Simulation summary

Q: What does r2SCAN give for V2Rh3 (Immm) (at 8 GPa) (remark: without LO-TO splitting)?
A: The ω_max(Γ) is 283 cm⁻¹.

Q: What does r2SCAN give for Ag6TeSe6 (R-3m) (remark: without LO-TO splitting)?
A: The ω_max(Γ) is 205 cm⁻¹.

Task: estimate the r2SCAN result for Mn₃Ti₂Y (P4/mmm) (constrained to the YTi₂Ru₃ lattice) (remark: doubtful; without LO-TO splitting).
Answer: ω_max(Γ) 249 cm⁻¹

Task: estimate the r2SCAN result for ZnCd₅SeS₃Te₂ (Cm) ((010)-plane biaxial strain: -3%) (remark: without LO-TO splitting).
Answer: ω_max(Γ) 303 cm⁻¹